Simulation summary

| Formula | Symmetry | Case | Theory | Spin polarisation of the electronic states near the Fermi level [%] | Largest on-site spin moment [μB] |
|---|---|---|---|---|---|
| gadolinium ditelluride (GdTe$_2$) | P4/nmm | - | mBEEF | -7.32 | 6.845 |
| CaCo$_2$Ge$_2$ | I4/mmm | in the unit cell of CaCo$_2$Sn$_2$ | HISS | -33.38 | 2.381 |